Compound  Space group  System  Functional  Result
Mg2Be2ZnTe5 (magnesium beryllium zinc telluride)  R3m, No. 160  under 2 GPa pressure  DFT (r2SCAN)  N(E) within ~0.2 eV of EF 0.204 states/eV per atom
Sn2CdSe2Te  Fmm2, No. 42  lattice fixed to that of GeSn2Se2Te  DFT-PBEsol  N(E) within ~0.2 eV of EF 0.227 states/eV per atom
CaVCrB6 (calcium vanadium chromium boride)  Imm2, No. 44  -  hybrid DFT (HSE06)  N(E) within ~0.2 eV of EF 0.288 states/eV per atom
Y3AuZn2Al3 intermetallic  P-62m, No. 189  lattice fixed to that of Y3NiZn2Al3  DFT-PBEsol  N(E) within ~0.2 eV of EF 0.463 states/eV per atom
InYSe2 (indium yttrium selenide)  C2/c, No. 15  -  SG4  N(E) within ~0.2 eV of EF 0.347 states/eV per atom
TaCu intermetallic  Cmme, No. 67  lattice fixed to that of TaAu  r2SCAN+rVV10  N(E) within ~0.2 eV of EF 0.807 states/eV per atom; average Fermi velocity 4.284 10⁵ m/s
Sc5Rh4Cu  P4/mmm  -  hybrid DFT (HSE06)  N(E) within ~0.2 eV of EF 0.215 states/eV per atom
Ti5Ni4Pt intermetallic  P4/mmm, No. 123  -  DFT-PBEsol  N(E) within ~0.2 eV of EF 1.252 states/eV per atom